First-principles data

* GeSi3C3Sn in Cm, +1% biaxial strain in the (100) plane: r2SCAN meta-GGA length of lattice vector a 11.05 Å, b 3.397 Å, cell parameter along the c axis 6.080 Å, density ρ 4.599 g/cm^3, avg. NN distance r_NN 1.989 Å, minimum first-shell distance around Ge 2.283 Å
* Pb2FeTaO6 in Fm-3m, at 4 GPa: GGA-PBEsol length of lattice vector a 7.927 Å, density ρ 9.965 g/cm^3, avg. NN distance r_NN 2.141 Å, average distance from the Fe site to its 6 nearest neighbors 1.990 Å